Calculated properties

tetragonal Al1 Ca2 In8 (P4/mmm, no. 123)
functional: r2SCAN
N_3d(E_F) of Ca in states/(eV·Ca atom): 0.33
N_5s(E_F) of In in states/(eV·In atom): 0.10
N_5p(E_F) of In in states/(eV·In atom): 0.30
N_3p(E_F) of Al in states/(eV·Al atom): 0.17

hexagonal Zn2 Zr1 (P63/mmc, no. 194)
functional: r2SCAN
N_4d(E_F) of Zr in states/(eV·Zr atom): 0.56
N_3d(E_F) of Zn in states/(eV·Zn atom): 0.010

hexagonal Cr1 Ir6 Nb1 (P-6m2, no. 187)
functional: r2SCAN
N_4d(E_F) of Nb in states/(eV·Nb atom): 0.20
N_3d(E_F) of Cr in states/(eV·Cr atom): 0.97
N_5d(E_F) of Ir in states/(eV·Ir atom): 0.53

tetragonal Bi1 La2 Mg1 (P4/mmm, no. 123)
functional: r²SCAN+rVV10
N_5d(E_F) of La in states/(eV·La atom): 0.32
N_4f(E_F) of La in states/(eV·La atom): 0.038
N_6s(E_F) of Bi in states/(eV·Bi atom): 0.023
N_6p(E_F) of Bi in states/(eV·Bi atom): 0.027

Ba3Au2In4 (C2/m)
functional: r2SCAN
N_5d(E_F) of Ba in states/(eV·Ba atom): 0.55
N_5d(E_F) of Au in states/(eV·Au atom): 0.075
N_5s(E_F) of In in states/(eV·In atom): 0.036
N_5p(E_F) of In in states/(eV·In atom): 0.83

Cr3Si-type Mo3Os
functional: r2SCAN
N_4d(E_F) of Mo in states/(eV·Mo atom): 0.83
N_5d(E_F) of Os in states/(eV·Os atom): 0.85

monoclinic In1 Os1 Pb1 Th2 (P21/m, no. 11)
functional: r2SCAN
N_6d(E_F) of Th in states/(eV·Th atom): 0.65
N_5f(E_F) of Th in states/(eV·Th atom): 0.18
N_5d(E_F) of Os in states/(eV·Os atom): 0.18
N_5s(E_F) of In in states/(eV·In atom): 0.068
N_5p(E_F) of In in states/(eV·In atom): 0.31
N_6s(E_F) of Pb in states/(eV·Pb atom): 0.036

tetragonal Ca2 Ga1 Pt4 Si3 (P-4m2, no. 115)
functional: r2SCAN
N_3d(E_F) of Ca in states/(eV·Ca atom): 0.40
N_5d(E_F) of Pt in states/(eV·Pt atom): 0.35
N_4s(E_F) of Ga in states/(eV·Ga atom): 0.041
N_4p(E_F) of Ga in states/(eV·Ga atom): 0.42
N_3p(E_F) of Si in states/(eV·Si atom): 0.45

orthorhombic C4 Ti6 Zn1 (Cmcm, no. 63)
functional: r2SCAN
N_3d(E_F) of Ti in states/(eV·Ti atom): 0.54
N_3d(E_F) of Zn in states/(eV·Zn atom): 0.027
N_2p(E_F) of C in states/(eV·C atom): 0.061

tetragonal Mg1 Sc3 Zr2 (P4/mmm, no. 123)
functional: r2SCAN
N_3d(E_F) of Sc in states/(eV·Sc atom): 0.93
N_4d(E_F) of Zr in states/(eV·Zr atom): 1.13

hexagonal Ga3 Pt1 Si2 Y3 (P-62m, no. 189)
functional: r2SCAN
N_4d(E_F) of Y in states/(eV·Y atom): 0.53
N_5d(E_F) of Pt in states/(eV·Pt atom): 0.37
N_4s(E_F) of Ga in states/(eV·Ga atom): 0.098
N_4p(E_F) of Ga in states/(eV·Ga atom): 0.25
N_3p(E_F) of Si in states/(eV·Si atom): 0.15

monoclinic Ca4 Rh3 (C2/c, no. 15)
functional: r2SCAN
N_3d(E_F) of Ca in states/(eV·Ca atom): 0.22
N_4d(E_F) of Rh in states/(eV·Rh atom): 0.91

Y3FeC4 (Immm)
functional: r2SCAN
N_4d(E_F) of Y in states/(eV·Y atom): 0.33
N_3d(E_F) of Fe in states/(eV·Fe atom): 0.68
N_2p(E_F) of C in states/(eV·C atom): 0.11

tetragonal As1 Bi4 Y5 (I4/mmm, no. 139)
functional: r²SCAN+rVV10
N_4d(E_F) of Y in states/(eV·Y atom): 0.14
N_6s(E_F) of Bi in states/(eV·Bi atom): 0.001
N_6p(E_F) of Bi in states/(eV·Bi atom): 0.080
N_4s(E_F) of As in states/(eV·As atom): 0.00
N_4p(E_F) of As in states/(eV·As atom): 0.042

Ti6AuSb2 (P-62m)
functional: r2SCAN
N_3d(E_F) of Ti in states/(eV·Ti atom): 1.01
N_5d(E_F) of Au in states/(eV·Au atom): 0.11
N_5s(E_F) of Sb in states/(eV·Sb atom): 0.004
N_5p(E_F) of Sb in states/(eV·Sb atom): 0.047

Ni6GeB2 (Immm)
functional: r2SCAN
N_3d(E_F) of Ni in states/(eV·Ni atom): 0.60
N_4s(E_F) of Ge in states/(eV·Ge atom): 0.032
N_4p(E_F) of Ge in states/(eV·Ge atom): 0.32
N_2p(E_F) of B in states/(eV·B atom): 0.28

hexagonal Au1 Sc1 Sn1 (P63mc, no. 186)
functional: r2SCAN
N_3d(E_F) of Sc in states/(eV·Sc atom): 0.32
N_5d(E_F) of Au in states/(eV·Au atom): 0.034
N_5s(E_F) of Sn in states/(eV·Sn atom): 0.003
N_5p(E_F) of Sn in states/(eV·Sn atom): 0.062

cubic Ga1 O1 Sr3 (Pm-3m, no. 221)
functional: r²SCAN+rVV10
N_4d(E_F) of Sr in states/(eV·Sr atom): 0.35
N_4s(E_F) of Ga in states/(eV·Ga atom): 0.008
N_4p(E_F) of Ga in states/(eV·Ga atom): 0.99
N_2p(E_F) of O in states/(eV·O atom): 0.004

Ni2RhS4 (P-1)
functional: r2SCAN
N_3d(E_F) of Ni in states/(eV·Ni atom): 0.41
N_4d(E_F) of Rh in states/(eV·Rh atom): 0.29
N_3p(E_F) of S in states/(eV·S atom): 0.21

Sr4Rh2Zn3 (C2/m)
functional: r2SCAN
N_4d(E_F) of Sr in states/(eV·Sr atom): 0.62
N_4d(E_F) of Rh in states/(eV·Rh atom): 0.38
N_3d(E_F) of Zn in states/(eV·Zn atom): 0.009

hexagonal Al1 Cu1 Gd1 (P-62m, no. 189)
functional: r2SCAN
N_5d(E_F) of Gd in states/(eV·Gd atom): 0.81
N_4f(E_F) of Gd in states/(eV·Gd atom): 0.036
N_3d(E_F) of Cu in states/(eV·Cu atom): 0.10
N_3p(E_F) of Al in states/(eV·Al atom): 0.37

tetragonal La3 Ni4 O2 P4 (I4/mmm, no. 139)
functional: r2SCAN
N_5d(E_F) of La in states/(eV·La atom): 0.27
N_4f(E_F) of La in states/(eV·La atom): 0.053
N_3d(E_F) of Ni in states/(eV·Ni atom): 0.57
N_3p(E_F) of P in states/(eV·P atom): 0.36
N_2p(E_F) of O in states/(eV·O atom): 0.023

triclinic Mo8 Ta3 W1 (P1, no. 1)
functional: r2SCAN
N_5d(E_F) of Ta in states/(eV·Ta atom): 0.33
N_5d(E_F) of W in states/(eV·W atom): 0.30
N_4d(E_F) of Mo in states/(eV·Mo atom): 0.36

orthorhombic Cu2 Ge1 Se1 Te2 (Cmc21, no. 36)
functional: r²SCAN+rVV10
N_3d(E_F) of Cu in states/(eV·Cu atom): 0.040
N_4s(E_F) of Ge in states/(eV·Ge atom): 0.026
N_4p(E_F) of Ge in states/(eV·Ge atom): 0.017
N_5s(E_F) of Te in states/(eV·Te atom): 0.001
N_5p(E_F) of Te in states/(eV·Te atom): 0.074
N_4p(E_F) of Se in states/(eV·Se atom): 0.056

beta-brass (CuZn) (Pm-3m, no. 221)
functional: r2SCAN
N_3d(E_F) of Cu in states/(eV·Cu atom): 0.067
N_3d(E_F) of Zn in states/(eV·Zn atom): 0.006

Mn3Fe2Ge3 (P63/mcm)
functional: r2SCAN
N_3d(E_F) of Mn in states/(eV·Mn atom): 0.44
N_3d(E_F) of Fe in states/(eV·Fe atom): 0.67
N_4s(E_F) of Ge in states/(eV·Ge atom): 0.046
N_4p(E_F) of Ge in states/(eV·Ge atom): 0.16

Sr2Pt8P (Amm2)
functional: r2SCAN
N_4d(E_F) of Sr in states/(eV·Sr atom): 0.12
N_5d(E_F) of Pt in states/(eV·Pt atom): 0.40
N_3p(E_F) of P in states/(eV·P atom): 0.22

rhombohedral Au4 Ba1 In2 Mg1 (R-3m, no. 166)
functional: r2SCAN
N_5d(E_F) of Ba in states/(eV·Ba atom): 0.65
N_5d(E_F) of Au in states/(eV·Au atom): 0.088
N_5s(E_F) of In in states/(eV·In atom): 0.12
N_5p(E_F) of In in states/(eV·In atom): 0.72

orthorhombic Al5 Zr1 (Cmmm, no. 65)
functional: r2SCAN
N_4d(E_F) of Zr in states/(eV·Zr atom): 1.01
N_3p(E_F) of Al in states/(eV·Al atom): 0.29

hexagonal Al1 Ga1 Mg4 Rh2 (P-6m2, no. 187)
functional: r2SCAN
N_4d(E_F) of Rh in states/(eV·Rh atom): 0.56
N_4s(E_F) of Ga in states/(eV·Ga atom): 0.067
N_4p(E_F) of Ga in states/(eV·Ga atom): 0.91
N_3p(E_F) of Al in states/(eV·Al atom): 0.97

Sc2Mn12Si7 (P-6)
functional: r2SCAN
N_3d(E_F) of Sc in states/(eV·Sc atom): 0.31
N_3d(E_F) of Mn in states/(eV·Mn atom): 0.44
N_3p(E_F) of Si in states/(eV·Si atom): 0.14

orthorhombic Cu1 Mg3 Rh1 (Cmcm, no. 63)
functional: r2SCAN
N_4d(E_F) of Rh in states/(eV·Rh atom): 0.50
N_3d(E_F) of Cu in states/(eV·Cu atom): 0.082